DFT results

Formula	Symmetry	System	Functional	Result
PbZn4S3Se2	I-4m2	-	hybrid DFT (HSE06)	theoretical band gap 1.58 eV
Cd2Mg2SeTe3	#38	-	DFT (r2SCAN)	median energy of the optical transitions 5.228 eV
C3H6CrN2O6	#11	-	r2SCAN+rVV10	lattice constant b 6.349 Å; lattice constant c 8.163 Å; density 2.024 g/cm³; mean distance to the nearest neighbour 1.194 Å; β of the conventional cell 112.4 °
NaNbWO6	P-421m	-	evGW0@r2SCAN	theoretical smallest direct gap 4.175 eV
D022 Al3V	-	applied [100]–[001] shear of +1.2%	DFT (r2SCAN)	reflectance at 589 nm 53.77 %; refractive index at 589 nm 5.308; extinction coefficient at 589 nm 2.478; refractive index at 193 nm 1.074; extinction coefficient at 193 nm 3.274
NbW2Mo4	C2/m	-0.8% uniaxial strain along [001]	DFT (r2SCAN)	longest distance from Mo to its first shell of neighbours 2.805 Å; mean transverse strain 0.254 %
Mo3Nb5	#123	-1.6% uniaxial strain parallel to [001]	DFT (r2SCAN)	volume 16.9 Å³/atom
In2AgAu8	#12	-	PET-OMAD-S (machine-learned potential)	bulk modulus 128 GPa